{"compound": "Zr₂Ta₂Rh", "space_group": "I4/mmm", "method": "GGA-PBEsol", "density of states within about 0.2 eV of the Fermi level [states/eV per atom]": 0.971, "shear modulus (Hill average) [GPa]": 56.21, "Young's modulus (Hill average) [GPa]": 151.6, "elastic constant C11 [GPa]": 229.6, "elastic constant C12 [GPa]": 134.7, "elastic constant C13 [GPa]": 134.2}